Simulation summary

r2SCAN meta-GGA run on (11-20)-oriented Pb4SnS2Se3 surface (space group R-3m, #166), 4.2 Å thick film finished: average nearest-neighbour interatomic distance = 2.733 Å, film thickness measured between the outermost atomic centers = 2.116 Å, minimum nearest-neighbour distance = 2.715 Å